Calculated properties

According to transition-state theory on r2SCAN+rVV10 (no better than guessing on published processes), the initial uptake of tetrakis(dimethylamido)hafnium after the inhibitor 1,3-dimethylimidazol-2-ylidene (100 Pa; a full layer wherever it stays) on pristine W(110) compared with an amorphous Si3N4 surface carrying 4.3 NH2 and 4.3 NH groups per nm² (precursor at 10 Pa) (remark: this method missed its lab check on sticking probabilities; first steps on ideal surfaces, not a film's selectivity; one patch of a glass that a learned potential made; the slab has a lower form; this approach missed its lab check on selectivity; uptake on W(110) is rough) has a log10(R_W(110)/R_Si3N4) for uptake at 150 °C of -19.3, a log10(R_W(110)/R_Si3N4) for uptake at 250 °C of -16.0 and a log10(R_W(110)/R_Si3N4) for uptake at 350 °C of -13.5.